Q: What does HSE06 give for YGaN2 (Pna21)?
A: The theoretical E_g^dir is 3.61 eV, the density is 5.43 g cm⁻³ and the decomposition energy (negative if stable) is 177 meV atom⁻¹.

As measured, Li4UO5 (I4/m) has a formation enthalpy of -2639.4 kJ/mol (298.15 K, solution calorimetry).
Task: estimate the r2SCAN+U result for Li4UO5 (I4/m).
Answer: enthalpy of formation -2.8 eV per atom

Q: What does r2SCAN give for B2 ScPt?
A: The density is 11.23 g cm⁻³, the decomposition energy (negative if stable) is 14 meV atom⁻¹ and the DOS at the Fermi level is 0.54 per eV per atom.

Q: What does r2SCAN give for B4 Mn1 Ti3 (#47)?
A: The enthalpy of formation is -0.9 eV per atom.

Task: estimate the r2SCAN result for Al1 O8 Rb1 Si3 (#2).
Answer: K_0 65 GPa

Q: What does r2SCAN give for Ac1 Ge2 (#141)?
A: The minimum Grüneisen parameter of zone-center modes above 50 cm⁻¹ is 0.32, the mode Grüneisen parameter γ_i for the highest zone-centre optical mode is 1.40, the frequency shift per unit pressure of the highest Gamma-point phonon is 4.06 cm⁻¹ per GPa, the frequency of the highest optical mode at q = 0 neglecting LO–TO splitting is 190 cm^-1, the pressure coefficient of the highest-frequency Raman mode is 4.06 cm⁻¹ per GPa and the bulk modulus under hydrostatic pressure is 65 GPa.

Q: What does r2SCAN+U give for triclinic bismuth nickel oxide?
A: The G-modulus is 66 GPa and the Young's modulus (Y) is 170 GPa.

Q: What does HSE06 give for Ag1 Al3 As2 Se2 (#115)?
A: The theoretical E_g^dir is 2.06 eV, the theoretical band gap including spin-orbit coupling is 1.99 eV, the density is 4.31 g cm⁻³ and the decomposition energy (negative if stable) is 18 meV atom⁻¹.

Task: estimate the r2SCAN with the gap of HSE06, with independent particles result for As2 Ba2 Ge1 (#14).
Answer: imaginary part of the film's refractive index at 532 nm 1.48 and thin-film refractive index (n) at λ = 532 nm 3.56

Q: What does r2SCAN give for Nb1 Pd2 Sc1 Sn2 (#160)?
A: The K_0 is 126 GPa.

Q: What does r2SCAN+rVV10 give for Be1 Bi1 Hf1 (#63)?
A: The magnetic moment is 0.0 Bohr magnetons per atom.

Task: estimate the HSEsol result for ordered ZnTe0.25S0.75 (#31).
Answer: mean atomic volume 21 Å^3/atom

Q: What does HSE06 give for Cd6 O8 Pb1 (#225) (temperature: 300)?
A: The κ_L along the highest-κ_L direction (BTE, HSE06, 300 K) is 3.16 W m-1 K-1, the mean lattice contribution to the thermal conductivity at room temperature with all elements monoisotopic (Boltzmann equation, HSE06) is 3.18 W m-1 K-1, the HSE06-BTE ratio of four-phonon to total scattering for heat-conducting modes at room temperature is 10.4 %, the mean free path above which phonons carry half of the heat at room temperature (Boltzmann transport, HSE06) is 32.7 nm, the κ_L along a at room temperature (HSE06, BTE) is 3.16 W m-1 K-1 and the HSE06 phonon thermal conductivity in the b direction at room temperature from Boltzmann transport theory is 3.16 W m-1 K-1.

Task: estimate the HSE06 result for Ga1 La1 O6 Te1 (#163).
Answer: theoretical band gap 5.3 eV

Task: estimate the r2SCAN+rVV10, from the optical spectrum result for Co7 Fe3 (#123).
Answer: Drude plasma energy ħω_p 7.10 eV

Q: What does r2SCAN+D4 give for bismuth(III) azide (0 1 0) (#2)?
A: The VBM depth below vacuum is 7.3 eV.